First-principles data

amorphous hydrogenated silicon carbonitride (a-SiCN:H) containing 21 at.% hydrogen (Si46N32C26H28 model), reaction Si-N + NH3 → Si-NH2 + H-N of one molecule with one Si-N bond, for one 1.84 Å bond between the attacked Si (bound to 1 N, 3 C) and the leaving N (bound to 3 Si, at 84° and 132° to the bond), selected for a low-energy transition state by transition-state theory on r2SCAN+rVV10 (remark: not checked against measurements; the glass is a bond-switching model; rough, as the saddle's unstable mode wasn't resolved; no tunnelling or back reaction) => log10 prefactor (s⁻¹, incl. ZPE term, 25 °C) 12.8, log10 prefactor (s⁻¹, incl. ZPE term, 400 °C) 12.7, log10 prefactor (s⁻¹, incl. ZPE term, 900 °C) 12.7
P-doped amorphous SiO2 (PSG) with eight Si atoms for every P atom (simulation cell Si32P4O74), reaction P=O + HF → P(F)-OH of one molecule with one P=O bond, at one 1.46 Å bond picked as typical, with the attacked P bonded to 4 O, and the double bond's O to 1 P by transition-state theory on r2SCAN+rVV10 (remark: not checked against measurements; the glass is a bond-switching model; no tunnelling or back reaction) => log10 prefactor (s⁻¹, incl. ZPE term, 900 °C) 12.1
bond-switching model of amorphous SiO2 at normal density, reaction Si-O + NH3 → Si-NH2 + H-O of one molecule with one Si-O bond, breaking one 1.63 Å bond, chosen for its low saddle-point energy, between an attacked Si with 4 O ligands and a leaving O linking 2 Si at an angle of 133° by transition-state theory on r2SCAN+rVV10 (remark: not checked against measurements; the glass is a bond-switching model; other bonds change too; includes the molecule's move from another atom, where it may react more easily; no tunnelling or back reaction) => log10 prefactor (s⁻¹, incl. ZPE term, 25 °C) 14.0, decadic logarithm of the rate coefficient in s⁻¹ for a molecule in the site neighbouring the bond at 400 °C 4.9, log10 prefactor (s⁻¹, incl. ZPE term, 400 °C) 13.2, decadic logarithm of the rate coefficient in s⁻¹ for a molecule in the site neighbouring the bond at 900 °C 8.2, log10 prefactor (s⁻¹, incl. ZPE term, 900 °C) 12.9
borophosphosilicate glass (Si28B6P4O75, B:P:Si = 3:2:14), reaction B-O + H2 → B-H + H-O of one molecule with one B-O bond, single representative site, bond length 1.35 Å, bond angle 149° at the leaving O, nearest neighbors 3 O for the attacked B and 1 B and 1 Si for the leaving O by transition-state theory on r2SCAN+rVV10 (remark: not checked against measurements; the glass is a bond-switching model; the attacked bond doesn't fully break; no tunnelling or back reaction) => log10 prefactor (s⁻¹, incl. ZPE term, 25 °C) 11.0, decadic logarithm of the rate coefficient in s⁻¹ for a molecule in the site neighbouring the bond at 400 °C -5.8, reaction rate per bond at 400 °C in equilibrium with a gas reservoir at 1 bar (log10 of the value in s⁻¹) -10.1, log10 prefactor (s⁻¹, incl. ZPE term, 400 °C) 11.0, decadic logarithm of the rate coefficient in s⁻¹ for a molecule in the site neighbouring the bond at 900 °C 1.2, reaction rate per bond at 900 °C in equilibrium with a gas reservoir at 1 bar (log10 of the value in s⁻¹) -3.1
amorphous phase of Al2O3, reaction Al-O + CH3OH → Al-OCH3 + H-O of one molecule with one Al-O bond, reaction at one typical 1.91 Å bond, where the attacked Al has 5 O ligands and the departing O binds 4 Al at 91°, 92° and 156° to that bond by transition-state theory on r2SCAN+rVV10 (remark: not checked against measurements; a learned potential made the glass; other bonds change too; the attacked bond doesn't fully break; no tunnelling or back reaction) => log10 prefactor (s⁻¹, incl. ZPE term, 25 °C) 15.0, log10 prefactor (s⁻¹, incl. ZPE term, 400 °C) 14.0, log10 prefactor (s⁻¹, incl. ZPE term, 900 °C) 13.7
amorphous CaMgSi2O6, reaction Si-O + H2O → Si-OH + H-O of one molecule with one Si-O bond, at one 1.62 Å bond picked as typical, with the attacked Si bonded to 4 O, and the leaving O to 1 Si and 2 Ca at angles of 94° and 108° to the bond by transition-state theory on r2SCAN+rVV10 (remark: not checked against measurements; a learned potential made the glass; other bonds change too; the highest of 2 saddles; includes the molecule's move from another atom, where it may react more easily; a higher saddle may lie on the way; no tunnelling or back reaction) => log10 prefactor (s⁻¹, incl. ZPE term, 25 °C) 14.8, log10 prefactor (s⁻¹, incl. ZPE term, 400 °C) 13.8, log10 prefactor (s⁻¹, incl. ZPE term, 900 °C) 13.5
amorphous hydrogenated silicon nitride (SiN:H) with 20 atomic percent hydrogen (simulation cell Si44N62H26), reaction Si-H + NH3 → Si-NH2 + H2 of one molecule with one Si-H bond, H bound to 1 Si is displaced from Si with 1 H and 3 N ligands, at a single representative 1.46 Å bond by transition-state theory on r2SCAN+rVV10 (remark: not checked against measurements; the glass is a bond-switching model; no tunnelling or back reaction) => log10 prefactor (s⁻¹, incl. ZPE term, 25 °C) 13.9, decadic logarithm of the rate coefficient in s⁻¹ for a molecule in the site neighbouring the bond at 400 °C -7.4, reaction rate per bond at 400 °C in equilibrium with a gas reservoir at 1 bar (log10 of the value in s⁻¹) -8.6, log10 prefactor (s⁻¹, incl. ZPE term, 400 °C) 12.4, decadic logarithm of the rate coefficient in s⁻¹ for a molecule in the site neighbouring the bond at 900 °C 0.6, reaction rate per bond at 900 °C in equilibrium with a gas reservoir at 1 bar (log10 of the value in s⁻¹) -2.6
amorphous hydrogenated silicon carbonitride (a-SiCN:H) containing 39 at.% hydrogen (Si36N22C28H54 model), reaction Si-C + H2S → Si-SH + H-C of one molecule with one Si-C bond, at one 1.89 Å bond picked for a low transition state and for a low product, with the attacked Si bonded to 1 H, 1 N and 2 C, and the leaving C to 1 H and 3 Si at angles of 90°, 110° and 146° to the bond by transition-state theory on r2SCAN+rVV10 (remark: not checked against measurements; the glass is a bond-switching model; rough, as the saddle's unstable mode wasn't resolved; no tunnelling or back reaction) => log10 prefactor (s⁻¹, incl. ZPE term, 25 °C) 11.1, decadic logarithm of the rate coefficient in s⁻¹ for a molecule in the site neighbouring the bond at 400 °C -1.3, reaction rate per bond at 400 °C in equilibrium with a gas reservoir at 1 bar (log10 of the value in s⁻¹) -4.5, log10 prefactor (s⁻¹, incl. ZPE term, 400 °C) 11.2, decadic logarithm of the rate coefficient in s⁻¹ for a molecule in the site neighbouring the bond at 900 °C 4.0, reaction rate per bond at 900 °C in equilibrium with a gas reservoir at 1 bar (log10 of the value in s⁻¹) -0.1
a-SiC:H (42 at.% H, Si40C44H60), reaction Si-H + H2O → Si-OH + H2 of one molecule with one Si-H bond, single representative bond, r = 1.48 Å, attacked Si: r(Si-H) = 1.48 Å, r(Si-C) = 1.85/1.87/1.89 Å, leaving H: bound to 1 Si by transition-state theory on r2SCAN+rVV10 (remark: not checked against measurements; the glass is a bond-switching model; no tunnelling or back reaction) => log10 prefactor (s⁻¹, incl. ZPE term, 25 °C) 13.0, decadic logarithm of the rate coefficient in s⁻¹ for a molecule in the site neighbouring the bond at 400 °C -4.5, reaction rate per bond at 400 °C in equilibrium with a gas reservoir at 1 bar (log10 of the value in s⁻¹) -9.1, log10 prefactor (s⁻¹, incl. ZPE term, 400 °C) 12.2, decadic logarithm of the rate coefficient in s⁻¹ for a molecule in the site neighbouring the bond at 900 °C 2.3, reaction rate per bond at 900 °C in equilibrium with a gas reservoir at 1 bar (log10 of the value in s⁻¹) -2.9
a-C:H network whose H atomic fraction is 36% (represented by C96H54), reaction C=C + HF → C(F)-CH of one molecule with one C=C bond, at one 1.34 Å bond picked for a low transition state, with the attacked C bonded to 3 C, and the double bond's other C to 1 H and 2 C at angles of 116° and 128° to the bond by transition-state theory on r2SCAN+rVV10 (remark: not checked against measurements; the glass is a bond-switching model; no tunnelling or back reaction) => log10 prefactor (s⁻¹, incl. ZPE term, 900 °C) 12.8
F-doped silicon oxide (SiOF) with 7 at.% F (amorphous Si36F8O68 model), reaction Si-O + HCl → Si-Cl + H-O of one molecule with one Si-O bond, attack on Si bonded to 4 O, cleaving one typical 1.62 Å bond to O that bridges 2 Si at 142° by transition-state theory on r2SCAN+rVV10 (remark: not checked against measurements; the glass is a bond-switching model; the highest of 2 saddles; no tunnelling or back reaction) => log10 prefactor (s⁻¹, incl. ZPE term, 900 °C) 11.2
porous organosilicate glass (SiCOH) with a CH3:Si ratio of 2:3 (Si27C18O45H54 model), reaction Si-O + NH3 → Si-NH2 + H-O of one molecule with one Si-O bond, single site chosen for a low-energy transition state: bond length 1.64 Å, Si under attack with 3 O and 1 C neighbors, departing O with 2 Si neighbors and a bond angle of 131° by transition-state theory on r2SCAN+rVV10 (remark: not checked against measurements; the glass is a bond-switching model; no tunnelling or back reaction) => log10 prefactor (s⁻¹, incl. ZPE term, 900 °C) 10.9
silicon-rich hydrogenated amorphous silicon nitride (SiN:H) with 13% H (modelled as Si52N56H16), reaction Si-N + H2 → Si-H + H-N of one molecule with one Si-N bond, at one 1.75 Å bond picked as typical, with the attacked Si bonded to 4 N, and the leaving N to 3 Si at angles of 125° and 127° to the bond by transition-state theory on r2SCAN+rVV10 (remark: not checked against measurements; the glass is a bond-switching model; other bonds change too; the highest of 2 saddles; a higher saddle may lie on the way; no tunnelling or back reaction) => log10 prefactor (s⁻¹, incl. ZPE term, 25 °C) 10.0, decadic logarithm of the rate coefficient in s⁻¹ for a molecule in the site neighbouring the bond at 400 °C -11.0, reaction rate per bond at 400 °C in equilibrium with a gas reservoir at 1 bar (log10 of the value in s⁻¹) -13.6, log10 prefactor (s⁻¹, incl. ZPE term, 400 °C) 9.8, decadic logarithm of the rate coefficient in s⁻¹ for a molecule in the site neighbouring the bond at 900 °C -2.4, reaction rate per bond at 900 °C in equilibrium with a gas reservoir at 1 bar (log10 of the value in s⁻¹) -5.1
organosilicate glass (SiCOH) with one methyl group to each Si (modelled as Si22C22O33H66), reaction Si-O + HF → Si-F + H-O of one molecule with one Si-O bond, at one 1.63 Å bond picked as typical, with the attacked Si bonded to 3 O and 1 C, and the leaving O to 2 Si at an angle of 133° to the bond by transition-state theory on r2SCAN+rVV10 (remark: not checked against measurements; the glass is a bond-switching model; no tunnelling or back reaction) => log10 prefactor (s⁻¹, incl. ZPE term, 25 °C) 12.9, decadic logarithm of the rate coefficient in s⁻¹ for a molecule in the site neighbouring the bond at 400 °C 3.7, reaction rate per bond at 400 °C in equilibrium with a gas reservoir at 1 bar (log10 of the value in s⁻¹) -1.2, log10 prefactor (s⁻¹, incl. ZPE term, 400 °C) 12.3, decadic logarithm of the rate coefficient in s⁻¹ for a molecule in the site neighbouring the bond at 900 °C 7.2, reaction rate per bond at 900 °C in equilibrium with a gas reservoir at 1 bar (log10 of the value in s⁻¹) 1.7
amorphous SiOₓ with x = 1.75 (modelled as Si40O70), reaction Si-O + H2O → Si-OH + H-O of one molecule with one Si-O bond, at one 1.63 Å bond picked for a low transition state, with the attacked Si bonded to 4 O, and the leaving O to 2 Si at an angle of 137° to the bond by transition-state theory on r2SCAN+rVV10 (remark: not checked against measurements; the glass is a bond-switching model; no tunnelling or back reaction) => log10 prefactor (s⁻¹, incl. ZPE term, 900 °C) 11.7
amorphous phase of ZrO2, reaction Zr-O + NH3 → Zr-NH2 + H-O of one molecule with one Zr-O bond, for cleavage of one 2.03 Å bond selected for a low transition-state energy, where the attacked Zr has 7 O neighbors and the departing O has 3 Zr neighbors, with angles of 106° and 110° to the bond at that O by transition-state theory on r2SCAN+rVV10 (remark: not checked against measurements; a learned potential made the glass; other bonds change too; includes the molecule's move from another atom, where it may react more easily; the attacked bond doesn't fully break; no tunnelling or back reaction) => log10 prefactor (s⁻¹, incl. ZPE term, 25 °C) 15.2, log10 prefactor (s⁻¹, incl. ZPE term, 400 °C) 14.0, log10 prefactor (s⁻¹, incl. ZPE term, 900 °C) 13.6
amorphous phase of Hf2Si2O5N2, reaction Si-N + NH3 → Si-NH2 + H-N of one molecule with one Si-N bond, a single 1.69 Å bond taken as typical, Si under attack has 2 Si–O and 2 Si–N bonds, leaving N bridges 3 Si with angles of 120° and 151° to the attacked bond by transition-state theory on r2SCAN+rVV10 (remark: not checked against measurements; a learned potential made the glass; other bonds change too; includes the molecule's move from another atom, where it may react more easily; the attacked bond doesn't fully break; no tunnelling or back reaction) => log10 prefactor (s⁻¹, incl. ZPE term, 25 °C) 13.5, log10 prefactor (s⁻¹, incl. ZPE term, 400 °C) 12.7, log10 prefactor (s⁻¹, incl. ZPE term, 900 °C) 12.5
amorphous SiO2 with one OH group per six Si atoms (Si36O75H6 model), reaction Si-O + H2O → Si-OH + H-O of one molecule with one Si-O bond, attack on Si bonded to 4 O, cleaving one typical 1.62 Å bond to O that bridges 2 Si at 142° by transition-state theory on r2SCAN+rVV10 (remark: not checked against measurements; the glass is a bond-switching model; no tunnelling or back reaction) => log10 prefactor (s⁻¹, incl. ZPE term, 900 °C) 12.4
amorphous phase of TiO2, reaction Ti-O + NH3 → Ti-NH2 + H-O of one molecule with one Ti-O bond, bond selected as typical, Ti–O distance 2.02 Å, first shell of 6 O for the attacked Ti and 3 Ti for the leaving O, Ti–O–Ti angles involving the bond 109°, 129° by transition-state theory on r2SCAN+rVV10 (remark: not checked against measurements; a learned potential made the glass; other bonds change too; rough, as the saddle's unstable mode wasn't resolved; the attacked bond doesn't fully break; no tunnelling or back reaction) => log10 prefactor (s⁻¹, incl. ZPE term, 25 °C) 15.2, log10 prefactor (s⁻¹, incl. ZPE term, 400 °C) 14.1, log10 prefactor (s⁻¹, incl. ZPE term, 900 °C) 13.8
amorphous SiBCN with 8% H (modelled as Si28B24N54C8H10), reaction B-C + H2 → B-H + H-C of one molecule with one B-C bond, at one 1.42 Å bond picked for a low product, with the attacked B bonded to 1 N and 1 C, and the leaving C to 1 B and 2 Si at angles of 117° and 125° to the bond by transition-state theory on r2SCAN+rVV10 (remark: not checked against measurements; the glass is a bond-switching model; other bonds change too; the attacked bond doesn't fully break; no tunnelling or back reaction) => log10 prefactor (s⁻¹, incl. ZPE term, 25 °C) 10.3, log10 prefactor (s⁻¹, incl. ZPE term, 400 °C) 10.2, log10 prefactor (s⁻¹, incl. ZPE term, 900 °C) 10.1
hydrogenated amorphous Si network (H12Si108) in which 10% of the atoms are H, reaction Si-Si + H2 → Si-H + H-Si of one molecule with one Si-Si bond, at one 2.37 Å bond selected for its low-energy transition state, attacked Si coordinated to 4 Si, leaving Si to 4 Si at 84°, 121° and 131° to that bond by transition-state theory on r2SCAN+rVV10 (remark: not checked against measurements; a learned potential made the glass; other bonds change too; the highest of 2 saddles; a higher saddle may lie on the way; no tunnelling or back reaction) => log10 prefactor (s⁻¹, incl. ZPE term, 25 °C) 13.1, decadic logarithm of the rate coefficient in s⁻¹ for a molecule in the site neighbouring the bond at 400 °C 6.1, log10 prefactor (s⁻¹, incl. ZPE term, 400 °C) 12.4, decadic logarithm of the rate coefficient in s⁻¹ for a molecule in the site neighbouring the bond at 900 °C 8.5, log10 prefactor (s⁻¹, incl. ZPE term, 900 °C) 12.1
BSG oxide with a 4:15 B-to-Si atomic ratio (simulation cell Si30B8O72), reaction B-O + HF → B-F + H-O of one molecule with one B-O bond, single representative site, bond length 1.36 Å, bond angle 125° at the leaving O, nearest neighbors 3 O for the attacked B and 1 B and 1 Si for the leaving O by transition-state theory on r2SCAN+rVV10 (remark: not checked against measurements; the glass is a bond-switching model; the attacked bond doesn't fully break; no tunnelling or back reaction) => log10 prefactor (s⁻¹, incl. ZPE term, 25 °C) 13.1, decadic logarithm of the rate coefficient in s⁻¹ for a molecule in the site neighbouring the bond at 400 °C 4.2, reaction rate per bond at 400 °C in equilibrium with a gas reservoir at 1 bar (log10 of the value in s⁻¹) 0.7, log10 prefactor (s⁻¹, incl. ZPE term, 400 °C) 12.3, decadic logarithm of the rate coefficient in s⁻¹ for a molecule in the site neighbouring the bond at 900 °C 7.3, reaction rate per bond at 900 °C in equilibrium with a gas reservoir at 1 bar (log10 of the value in s⁻¹) 2.8
amorphous phase of SrTiO3, reaction Ti-O + H2O → Ti-OH + H-O of one molecule with one Ti-O bond, attack on Ti with 5 O ligands, at one bond of length 1.76 Å selected for a low TS, leaving O attached to 1 Ti and 2 Sr at 96° and 141° relative to the bond by transition-state theory on r2SCAN+rVV10 (remark: not checked against measurements; a learned potential made the glass; other bonds change too; includes the molecule's move from another atom, where it may react more easily; the attacked bond doesn't fully break; no tunnelling or back reaction) => log10 prefactor (s⁻¹, incl. ZPE term, 25 °C) 14.4, log10 prefactor (s⁻¹, incl. ZPE term, 400 °C) 13.6, log10 prefactor (s⁻¹, incl. ZPE term, 900 °C) 13.4
amorphous phase of Si2N2O, reaction Si-N + NH3 → Si-NH2 + H-N of one molecule with one Si-N bond, bond selected as typical, Si–N distance 1.72 Å, first shell of 4 N for the attacked Si and 3 Si for the leaving N, Si–N–Si angles involving the bond 118°, 128° by transition-state theory on r2SCAN+rVV10 (remark: not checked against measurements; a learned potential made the glass; the attacked bond doesn't fully break; no tunnelling or back reaction) => log10 prefactor (s⁻¹, incl. ZPE term, 900 °C) 13.7